First-principles data

BaLi2Se4Sn (I-42m), (100) surface plane; DFT (r2SCAN); ionization energy 6.29 eV
Li21Pd16H21 (Pmmm); DFT (r2SCAN); bulk modulus 36 GPa
NaNb2O4 (Pmmn), (010) surface plane; DFT (r2SCAN); work function 1.54 eV
AgAsKLiS2Se2 (C2); r2SCAN+rVV10; bulk modulus 32 GPa